Within HSE, ThTa₄S₈ in P6₃/mmc is found to have a theoretical direct band gap of 1.13 eV and a bandgap calculated with spin–orbit coupling (SOC) of 0.92 eV.
monoclinic zinc diphosphide (spin-restricted) was studied in r²SCAN, where its theoretical direct band gap equals 0.97 eV. Measurements on ZnP2 (black modification (type 2), P21/c) find a band gap of 1.6 eV (single crystal, 2 K, from D exciton series, E perpendicular to c).
Ti2OsIr2Ge2 in I-42d was studied in r²SCAN, where its theoretical direct band gap equals 0.44 eV.
Within HSE, chalcopyrite BeSnP₂ is found to have a theoretical direct band gap of 1.74 eV, a bandgap calculated with spin–orbit coupling (SOC) of 1.60 eV, a calculated density of 4.00 g/cc and an E_hull (compound itself excluded from the hull) of 14 meV per atom.
Within HSE, SrCa2Pb4S7 in I4/mmm is found to have a theoretical direct band gap of 1.45 eV.
Within HSE, DyGaO3 in P63cm (remark: 4f levels left out) is found to have a theoretical direct band gap of 4.75 eV.
Within HSE, CsGdF₄ in P2₁/m is found to have a theoretical direct band gap of 8.73 eV.
Hg₃Cd₄Se₄S₃ in I4̄m2 was studied in r2SCAN+rVV10, where its theoretical direct band gap equals 0.38 eV.
Within HSE, calcium metaborate in Pbcn is found to have a theoretical direct band gap of 7.38 eV.
Within HSE, Zr₂GeSeS₄ in R3m is found to have a theoretical direct band gap of 1.33 eV and a bandgap calculated with spin–orbit coupling (SOC) of 0.62 eV.
Ni₂FeSbO₆ in R3 was studied in HSE, where its theoretical direct band gap equals 3.63 eV, its calculated density equals 6.19 g/cc and its E_hull (compound itself excluded from the hull) equals 25 meV per atom.
Within HSE, lithium permanganate in C2/m is found to have a theoretical direct band gap of 2.81 eV.
Pr2Ti2O7 in Fd-3m was studied in HSE (remark: 4f levels left out), where its theoretical direct band gap equals 4.45 eV.
Within HSE, BaCdTe₂ in I4/mcm is found to have a theoretical direct band gap of 1.96 eV.
NaInSiO3 in Cc was studied in HSE, where its theoretical direct band gap equals 1.70 eV.
KNdTeSe in R3m was studied in HSE (remark: 4f levels left out), where its theoretical direct band gap equals 2.78 eV and its bandgap calculated with spin–orbit coupling (SOC) equals 1.78 eV.
Within HSEsol, InAlP₂ in Pna2₁ is found to have a theoretical direct band gap of 2.44 eV, a calculated density of 3.77 g/cc and an E_hull (compound itself excluded from the hull) of 2 meV per atom. In the lab, Al0.5In0.5P (alloy, F-43m) shows a smallest direct gap of 2.61 eV (film, 6e+17 carriers per cm³, p-type cladding layer in laser structure, photoreflectance).
K₂PbSnBr₂Cl₄ in P1 was studied in r2SCAN+rVV10, where its theoretical direct band gap equals 2.53 eV.
Within HSE, Ac2MgSiO6 in Fm-3m is found to have a theoretical direct band gap of 5.56 eV.
Ba2GaGeN in P21/m was studied in HSE, where its theoretical direct band gap equals 0.80 eV and its bandgap calculated with spin–orbit coupling (SOC) equals 0.38 eV.
NaGaF₄ in Pnma (spin-restricted) was studied in r²SCAN, where its theoretical direct band gap equals 6.24 eV.
Within HSE, CaCdHf₂O₆ in P2₁/m is found to have a theoretical direct band gap of 5.04 eV.
CsAt in Pm-3m was studied in HSE, where its theoretical direct band gap equals 4.00 eV.
Within r2SCAN+U, MnFeTi2O6 in P1 is found to have a theoretical direct band gap of 2.13 eV.